First-principles data

At the r²SCAN level, a carbon atom occupying an oxygen lattice site adjacent to a nitrogen atom occupying an oxygen lattice site (C_O–N_O) in baddeleyite-type hafnium oxide (remark: a level of C_O–N_O may be missing) shows a (+3/+2) charge transition level above the VBM of 2.10 eV, a (+2/+1) charge transition level above the VBM of 2.48 eV and a (+1/−3) charge transition level above the VBM of 2.90 eV.